## monoclinic LuScSi2O7 [#5], substitutional Ga impurity at the Si site, 1 in 8
DFT-PBEsol results
total magnetization of the cell: 1 Bohr magnetons
maximum site-projected spin moment: 0.236 Bohr magnetons

## hexagonal WSeS [#187], neutral W vacancy (next to 3 S and 3 Se), 36-atom cell
r²SCAN+D3(BJ) results
remark: doubtful
total magnetization of the cell: 0.226 Bohr magnetons
maximum site-projected spin moment: 0.049 Bohr magnetons

## HfZrGe2O8 [I-4], neutral Ge vacancy (site 1 of 2), 24-atom cell
DFT-r2SCAN results
total magnetization of the cell: 4 Bohr magnetons
maximum site-projected spin moment: 0.759 Bohr magnetons

## tetragonal SnSiO4 [#113], substitutional In impurity at the Sn site, 1 in 4
DFT-PBEsol results
remark: doubtful
total magnetization of the cell: 0.246 Bohr magnetons
maximum site-projected spin moment: 0.035 Bohr magnetons

## cubic calcium magnesium iron hydride (CaMgFeH6) [#216], substitutional Al impurity at the Fe site, 1 in 4
DFT-PBEsol results
remark: doubtful
total magnetization of the cell: 0.407 Bohr magnetons
maximum site-projected spin moment: 0.095 Bohr magnetons

## trigonal Mg6S5Se [#156], substitutional Sb impurity at the Se site, 1 in 4
DFT-r2SCAN results
remark: doubtful: the moment doesn't fit the electron count, so bands are partly filled on this k-mesh
total magnetization of the cell: 0.778 Bohr magnetons
maximum site-projected spin moment: 0.241 Bohr magnetons

## cubic Na3Bi intermetallic [#225], neutral Bi vacancy, 32-atom cell
PBE0 results
total magnetization of the cell: 1 Bohr magnetons
maximum site-projected spin moment: 0.054 Bohr magnetons

## NbCo3 [P63/mmc], Ti substituting for Nb, 1 in 6
rVV10 results
total magnetization of the cell: 0.012 Bohr magnetons
maximum site-projected spin moment: 0.001 Bohr magnetons

## monoclinic magnesium cadmium oxide (Mg5CdO6) [#12], neutral Mg vacancy (site 2 of 3), 24-atom cell
RPBE results
total magnetization of the cell: 2 Bohr magnetons
maximum site-projected spin moment: 0.162 Bohr magnetons

## ferroelectric LiTaO3 [#161], neutral interstitial Li, 40-atom cell
DFT-PBEsol results
remark: doubtful
total magnetization of the cell: 0.001 Bohr magnetons
maximum site-projected spin moment: 0.000 Bohr magnetons

## tetragonal AlPS4 [#82], substitutional Ge impurity at the P site, 12.5% Ge
DFT (LDA) results
remark: doubtful: the moment doesn't fit the electron count, so bands are partly filled on this k-mesh
total magnetization of the cell: 0.523 Bohr magnetons
maximum site-projected spin moment: 0.091 Bohr magnetons

## orthorhombic tantalum niobium oxide (TaNbO5) [#26], substitutional N impurity at the O site (site 1 of 5), 10% N
DFT-PBEsol results
total magnetization of the cell: 1 Bohr magnetons
maximum site-projected spin moment: 0.727 Bohr magnetons